Simulation summary

| compound | space group | case | method | remark | result |
|---|---|---|---|---|---|
| the gas-phase ligand exchange TiHI3 + BH3 → TiH2I2 + BH2I | - | - | ωB97X-D3(BJ) | - | r(Ti–H) for the bond formed in the first product 1.67 Å; Mayer bond order of the new Ti-H bond in the first product 0.98; net atomic charge of Ti in the first product by Hirshfeld partitioning 0.34 e; length of the newly formed B–I bond in the second product 2.10 Å; second-product Mayer bond order for the newly created B–I bond 1.36; Hirshfeld charge at the B center of the second product 0.12 e |
| SiH3N(CH3)2 adsorbed on Ni/Si-terminated NiSi(111) precovered with 1.9 dmap per nm² | - | 1.54 nm² cell, dmap: 1-dimethylamino-2-propoxide | rev-vdW-DF2 | an adsorbed state may be short-lived; the layer has a lower arrangement that the search missed | d$_{min}$(N–Si), adsorbate N to surface Si 1.96 Å; d$_{min}$(Si–Ni), adsorbate Si to surface Ni 2.31 Å; shortest Si-Si bond length at the adsorbate/surface interface 2.73 Å; d$_{min}$(H–Ni), adsorbate H to surface Ni 1.54 Å; C–N bond distance in the adsorbate 1.49 Å; N–Si bond distance in the adsorbate 1.88 Å |
| SrTiO$_{3}$(001) (tetragonal, SrO-terminated), bare before adsorption of 7.4 HBr per nm² | - | removal of one surface atom as H2O(g), cell area 1.21 nm² | RPBE//r2SCAN+rVV10 | not checked against measurements; a rebuilt layer, which a real surface needn't reach; an upper bound | energy cost of removal at the easiest site found, with any ligands abstracted from the surface 0.50 eV |
| 3C-SiC | - | complex formed by substitutional B on the Si site and substitutional B on the C site ($\mathrm{B_{Si}}$–$\mathrm{B_{C}}$), 3C polytype, charge -1, C3v symmetry, local vibrational mode: the 2nd highest of 2, 2-fold degenerate, in a phonon gap | PBEsol at r2SCAN's lattice | its lab check passed, but had no case like this | harmonic wavenumber ν̃ 716 cm-1 |
| the second intermediate in the aqueous cleavage of the Hf-O bond of Hf(OH)3-OHf(OH)3 (a cluster model of HfO2) by oxalic acid | - | 3 further explicit waters, etchant at 1 mol/L, a path on which the metal first binds the new group; at this point: with the bond whole and a new group other than water on the metal | ωB97M-V/SMD//B3LYP-D4 | - | Hf-O WBO (bond to leaving group) 0.53 |
| reaction [Sc(H$_{3}$SiO$_{4}$)(H$_{2}$O)$_{5}$]²⁺ ⇌ [Sc(H$_{3}$SiO$_{4}$)(OH)(H$_{2}$O)$_{4}$]⁺ + H⁺ in aqueous solution | - | ligand, in any protonation state: silicate | ωB97M-V/SMD//B3LYP-D4 with no outer waters and a literature proton hydration energy | this method missed its lab check; the method's mean absolute error on like measurements is 4.1 log units; a structure keeps a stray imaginary mode | −log₁₀ K$_{a}$ (T = 25 °C) 2.0; standard Gibbs free energy of reaction at 25 °C 11.4 kJ mol⁻¹ |
| single-layer α-In$_{2}$Se$_{3}$-structured In$_{2}$S$_{2}$Se with atomic planes S/In/S/In/Se from the bottom up | - | E(AbCaB) − E(polar, fourfold metal below), AbCaB with sixfold metals and centred middle anion in the polar cell | r2SCAN+rVV10 | not checked against measurements | total-energy difference E − E(polar) 89.08 meV per 5-atom cell |
| trisilylamine adsorbed on Si(100)-(2×1), with one F on each dimer atom | - | coverage 0.85 per nm², intact | ωB97M-V//r2SCAN+rVV10 | not checked against measurements; at best metastable, as a reacted form is lower in r2SCAN+rVV10 | E$_{ads}$ (negative for stable adsorption) -0.60 eV |
| the reaction Rh(C2H4)2(acac)* + O* → Rh(CH3C(O)CHC(CH2)O)(C2H4)2* + OH* on Rh(211) precovered with 7.9 O per nm² | - | 1.78 nm² cell, acac: acetylacetonate | harmonic transition-state theory on rev-vdW-DF2 | this method missed its lab check on clean surfaces' barriers; the surface itself rearranges; the layer rearranges into a higher form than its reference, and a lower one may exist; the barrier may be too high, as the path starts above the reactants' lowest state; may be too fast, as any rise to the separated fragments isn't counted | base-10 logarithm of the per-site forward rate constant in s⁻¹ at 200 °C and unit coverages -1.6; base-10 logarithm of the per-site forward rate constant in s⁻¹ at 300 °C and unit coverages 0.7; base-10 logarithm of the per-site forward rate constant in s⁻¹ at 400 °C and unit coverages 2.3 |
| the second intermediate in the aqueous cleavage of the Si-Ge bond of SiH-Ge at a corner of a ten-atom cage cut from silicon and capped with H, as on a (111) face, with Si elsewhere (a cluster model of SiGe) by water | - | 3 further explicit waters, in pure water, associative path; at this point: with the bond broken and a new group on the center | ωB97M-V/SMD//B3LYP-D4 | - | charge of the central Si in Knizia's intrinsic atomic orbital scheme 0.68 e; q$_{IAO}$(leaving Ge) -0.38 e; Wiberg bond index of the newly formed Si–O bond 0.72 |
| reaction Ru(CO)* → Ru* + CO* on Al-terminated RuAl(100) precovered with 16.7 O per nm² | - | A = 1.07 nm² | RPBE//rev-vdW-DF2 | the layer has a lower arrangement that the search missed; the surface itself rearranges; counts from the reactant's rearranged layer; the top may be too high, as its layer is in a higher form than the reactant's; only an estimate, as no saddle converged | difference in gas-referenced transition-state energy between the covered and clean surfaces (covered − clean) 0.78 eV |
| aqueous WO$_{2}$(OH)-OWO$_{2}$OH + H$_{3}$PO$_{4}$ reaction (W–O cleavage, WO$_{3}$ cluster model) | - | 2 additional explicit water molecules, 1 M etchant, pathway in which the metal first binds the incoming group | PBE0-D3(BJ)/SMD//B3LYP-D4 | this method missed its lab check; includes the metal's uptake of water; the metal may hold too few waters; forms with a further bridge, which can be much lower, were left out | ΔG$_{RC}$ relative to isolated reactants (T = 25 °C) -26.2 kJ mol⁻¹; activation free energy from the separated reactants to the first transition state (W–O bond formation) at 25 °C -22.2 kJ mol⁻¹; Gibbs energy with respect to the infinitely separated reactants of the intermediate with the bond intact and a new group other than water coordinated to the metal at 25 °C -27.4 kJ mol⁻¹; ΔG$_{TS2}$ relative to the free reactants (W-O breaking, T = 25 °C) -2.4 kJ mol⁻¹; ΔG(separated reactants → product complex) at 25 °C -16.0 kJ mol⁻¹ |
| Ni2Al3 | P-3m1 | dissolved Co, rich limits set by the pure elements or spontaneous vacancies, ignoring other compounds | PBEsol on r2SCAN geometries | the same calculation in r2SCAN missed its lab check | equilibrium activation energy Q for diffusion via Ni vacancies in the Ni-rich limit, measured from its lowest-energy site 4.80 eV; equilibrium activation energy for diffusion by the Ni vacancy mechanism, relative to its most stable site (Al-rich limit) 3.25 eV |
| beta-Si$_{3}$N$_{4}$ | - | complex formed by the H interstitial and a N-site vacancy ($\mathrm{H_{i}}$–$\mathrm{V_{N}}$), N site with Si coordination number 3 and average bond distance 1.74 Å, supercell moment 1 μB for charge -1, 0 μB for charge -2, metastable atomic arrangement for charge -1 | HSE06 | one charge is never the lowest (negative U); from an extrapolated curve; such barriers missed their lab check, and real ones can be far lower | classical barrier for hole capture at charge state -2 (configuration-coordinate diagram) 2.04 eV |
| zinc-blende ZnS | F-43m | substitutional Ba on the Zn site ($\mathrm{Ba_{Zn}}$) | r2SCAN with HSE06 band edges | - | zero-phonon energy for electron capture at a centre of charge +1 3.03 eV; relaxation energy E$_{rel}$ (electron capture, initial charge +1) 0.48 eV; average phonon energy for electron capture in charge state +1 25 meV; lower bound on the HR factor for electron capture at charge +1 19.3; classical energy barrier to non-radiative electron capture by the defect in charge state +1 3.37 eV; emission bandwidth at room temperature for electron capture by a center of charge +1 0.39 eV |
| (10-10) face of AlN whose topmost Al atoms each carry one NH$_{2}$ and whose topmost N atoms each carry one H | - | band of the antisymmetric N-H stretch of NH2 bonded to Al and Hf (one mode per cell) at the reacting site before the step N-H* + N-Hf(NH2)3* → (N)2Hf(NH2)2* + NH3 (earlier: HfCl4 binds at N-H and loses Cl as HCl, then NH3 replaces the grafted group's Cl with NH2, releasing HCl (three times)), simulation cell of 0.9 nm² | PBEsol | another conformer than in r2SCAN+rVV10 | average length of the stretching bonds 1.029 Å |
| α-cristobalite SiO2(101) with 4.9 single silanols per nm² | - | band of the C-H stretch of CH bonded to two C and O (one mode per cell) at the reacting site after the step O-SiMe3* + AlMe2(OiPr) → O-AlMe(OiPr)* + SiMe4 (earlier: SiMe3(NMe2) binds at O-H and loses NMe2 as HNMe2), 1.6 nm² cell | PBEsol | such values missed their lab check in r2SCAN+rVV10; the product may have lower forms | band position (harmonic approximation) 2887 cm-1 |
| reaction Ti(CH3NCH2)(N(CH3)2)* → Ti(N(CH3)2)* + CH3NCH2* on Al-terminated Al3Ti(110) precovered with 8.6 C per nm² | - | A = 1.4 nm² | RPBE//rev-vdW-DF2 | the surface itself rearranges; the layer rearranges into a higher form than its reference, and a lower one may exist; the layer has a lower arrangement that the search missed; the barrier may be too high, as the path starts above the reactants' lowest state; may include a further rebuilding of the surface | forward activation barrier from the adsorbed reactant 1.56 eV |
| Si dangling bond backed by two Si and one Ge near the SiO$_{2}$/Si$_{0.5}$Ge$_{0.5}$(001) interface, with the Si$_{0.5}$Ge$_{0.5}$ strained to Si | - | 0.8 Å into the Si0.5Ge0.5 from interface 2, total charge 0, reaction: Si-H + NH3 → Si-NH2 + H2 | r2SCAN | one path at one site in one model; may include a change elsewhere in the stack; not checked against measurements | energy of the reaction's starting structure, taking the isolated uncharged passivated site plus NH$_{3}$ in vacuum as zero 0.70 eV; transition-state energy E$_{TS}$ referenced to the isolated neutral passivated dangling bond and NH$_{3}$(g) 1.75 eV; final-state energy E$_{FS}$ measured from the neutral passivated site and gas-phase NH$_{3}$ at infinite separation 0.66 eV |
| amorphous In-Ga oxide (In:Ga = 3:1) | - | O atom (bonded to 3 In and 1 Ga at 2.10 to 2.25 Å), defect-free, quenched sample 8 | LAK on r2SCAN geometries | such values missed their lab check; a learned potential made the glass | electric quadrupole coupling constant C_Q of the O-17 nucleus 1.80 MHz |
| reaction Al(C$_{2}$H$_{5}$)$_{3}$I(a) + Cu(a) → Al(C$_{2}$H$_{5}$)$_{2}$I(a) + Cu(C$_{2}$H$_{5}$)(a) on Al/Cu-terminated (001) η2-CuAl (axis setting b < c < a) | - | - | rev-vdW-DF2 | this method puts whole depositions too far uphill | ΔE$_{r}$ (each adsorbed species calculated separately) -0.84 eV |
| clean (110) surface of tungsten | - | band of the antisymmetric W-O stretch of O bonded to Mo and two W (one mode per cell) at the reacting site before the step MoO2Cl* → MoO2* + Cl* (earlier: MoO2Cl2 dissociates at its bond to Cl), simulation cell of 1.1 nm² | r2SCAN+rVV10 | other bonds also changed, which the equation doesn't show | average length of the stretching bonds 2.160 Å; longitudinal Cartesian force constant between the bonded atoms 5.9 eV/Å² |
| bare Ag(111) | - | ordered monolayer of the sulfonic acid C12H26O3S (R-SO3H → RSO3* + ½ H2, R = dodecyl) | optB88-vdW on rev-vdW-DF2 geometries | this kind of calculation missed its lab check | packing density with the lowest energy per molecule among 3.47, 3.97 and 4.63 4.63 molecules/nm² |
| hexagonal La$_{2}$O$_{3}$ | - | complex formed by a La-site vacancy and substitutional Hf on the La site ($\mathrm{V_{La}}$–$\mathrm{Hf_{La}}$), defect charge +1, electron spin 1/2, point symmetry ~C1 | PBEsol on HSE06 geometries | a lower, rearranged state exists | total hafnium spin population 0.00 electrons; total lanthanum spin population 0.01 electrons; total oxygen spin population 0.99 electrons |